DD-PBE0 on HSE06 geometries run on A-lanthanum oxide, silicon-nitrogen pair (Si_La–N_O), charge -1, spin 1/2, on the O site with 4 La at a mean 2.39 Å, about C1 symmetry, nucleus: O with 4 La at 2.32 to 2.42 Å, 4.61 Å from the atom with the most spin (remark: this charge is never the stable one; the cell is far too small for this state) finished: isotropic ¹⁷O HFCC = -2.29 MHz, anisotropic ¹⁷O hyperfine coupling constant b (A∥ = a + 2b) = -4.13 MHz, oxygen-17 quadrupole coupling constant (QCC) = 0.92 MHz, integrated spin magnetization in the atom's Voronoi volume = 0.079 electrons
HSE06 run on HfO2 [Pca21], Ta on Hf's site next to Zr on Hf's site, charge 0, spin 1/2, about C1 symmetry, nucleus: O with 3 Hf at 2.12 to 2.24 Å and 1 Ta at 2.13 Å, 2.13 Å from the atom with the most spin (remark: the electron may be partly the host's own) finished: isotropic ¹⁷O HFCC = 1.05 MHz, anisotropic ¹⁷O hyperfine coupling constant b (A∥ = a + 2b) = -4.46 MHz, oxygen-17 quadrupole coupling constant (QCC) = -1.85 MHz, EFG asymmetry parameter η = 0.72, integrated spin magnetization in the atom's Voronoi volume = 0.040 electrons, atomic p spin population ρ_p (PAW sphere) = 0.009 electrons